DFT results

Crystal	Symmetry	Case	Method	Remark	Result
Hf<sub>3</sub>Zr<sub>3</sub>O<sub>2</sub>	C2	biaxial ε<sub>∥</sub> = +2%, (001) plane	r²SCAN	-	density of states within about 0.2 eV of the Fermi level 0.572 states/eV per atom
V2SnPbH2	Pmm2	-	GGA-PBE	-	density of states within about 0.2 eV of the Fermi level 0.672 states/eV per atom; spin polarisation near the Fermi level 56.87 %; largest spin moment on one atom 2.172 μB
WO<sub>2</sub>	P3<sub>2</sub>21	under an applied pressure of 9 GPa	MS2	-	density of states within about 0.2 eV of the Fermi level 0.267 states/eV per atom
NiCu	Pm-3m	-	GGA-PBE	doubtful	density of states within about 0.2 eV of the Fermi level 1.314 states/eV per atom